Calculated properties

[optB86b-vdW] 5-layer stack of BN in Ab Bc Cb Ac Cb stacking, stacking listed bottom to top, anions in uppercase (remark: not checked against measurements): van der Waals gap between the facing atomic planes of layers 1 and 2 from the bottom = 3.260 Å, van der Waals gap between the facing atomic planes of layers 2 and 3 from the bottom = 3.267 Å, van der Waals gap between the facing atomic planes of layers 3 and 4 from the bottom = 3.248 Å, van der Waals gap between the facing atomic planes of layers 4 and 5 from the bottom = 3.255 Å
[LDA] 4L WS2 (AbA/CaC/AbA/BaB), stacking listed bottom to top, anions in uppercase (remark: not checked against measurements): van der Waals gap between the facing atomic planes of layers 1 and 2 from the bottom = 2.939 Å, van der Waals gap between the facing atomic planes of layers 2 and 3 from the bottom = 2.942 Å, van der Waals gap between the facing atomic planes of layers 3 and 4 from the bottom = 2.942 Å
[rev-vdW-DF2] a 3-layer stack of WSe2 in AbA BaB AbA stacking, sites lettered from the bottom, anions in capitals (remark: not checked against measurements): van der Waals gap between the facing atomic planes of layers 1 and 2 from the bottom = 3.176 Å, van der Waals gap between the facing atomic planes of layers 2 and 3 from the bottom = 3.176 Å
[optB86b-vdW] AbA-BcB-CaC-AbA-BcB-CaC stacked 6-layer MoS2, stacking listed bottom to top, anions in uppercase (remark: not checked against measurements): van der Waals gap between the facing atomic planes of layers 1 and 2 from the bottom = 3.037 Å, van der Waals gap between the facing atomic planes of layers 2 and 3 from the bottom = 3.036 Å, van der Waals gap between the facing atomic planes of layers 3 and 4 from the bottom = 3.036 Å, van der Waals gap between the facing atomic planes of layers 4 and 5 from the bottom = 3.036 Å, van der Waals gap between the facing atomic planes of layers 5 and 6 from the bottom = 3.038 Å